Q: What does r2SCAN meta-GGA give for an As dopant on a S site (AsS) in Mn1 Ni3 S4 [P$\bar{4}$3m, cubic] (1 of 16 replaced)?
A: The DOS within ~0.4 eV of E$_F$ is 0.587 states/eV per atom.

Task: estimate the DFT (PBEsol) result for Cu4 Hf1 Zn4 [I4/mmm, tetragonal].
Answer: DOS within ~0.2 eV of E$_F$ 0.313 states/eV per atom

Q: What does r2SCAN meta-GGA give for Ba4 Bi1 O1 Sb1 [I4mm, tetragonal]?
A: The volume is 37.4 Å³/atom.

Task: estimate the r²SCAN+D3(BJ)-ATM result for neutral Zn on the Ca site (ZnCa) in Ag1 Ca2 Ge3 Zn4 [P$\bar{4}$m2, tetragonal] (30-atom host supercell, chemical potentials taken from the elemental phases).
Answer: defect formation energy 3.06 eV